Computed values

Within r2SCAN, Ca5Al2Sn5 [C2/m] is found to have an average interband dielectric loss factor ε″ over the 800–2500 nm band of 32.
Within r2SCAN, YIr4Sn6 [I-42m] is found to have an average interband dielectric loss factor ε″ over the 800–2500 nm band of 14.
orthorhombic AuCu2Hf [Pmmn] was studied in r2SCAN, where its average interband dielectric loss factor ε″ over the 800–2500 nm band equals 25.
Within r2SCAN, tetragonal CoPt [I4_1/amd] is found to have an average interband dielectric loss factor ε″ over the 800–2500 nm band of 45.